DFT results

With r2SCAN+rVV10, we obtain for Ni1 Se5 Te1 (P1, No. 1) an E_form of -0.1 eV/atom.
Calculations on rhombohedral perovskite LaAlO₃ with HSE06 hybrid DFT yield a magnetization M of 0.0 Bohr magnetons per atom.
Calculations on Cr4 Li1 Se5 (I4/m, No. 87) with r2SCAN+rVV10 yield a V/N of 19 Å3/atom.
With r2SCAN+U, we obtain for Ni2 O3 (R-3, No. 148) a V/N of 9 Å3/atom.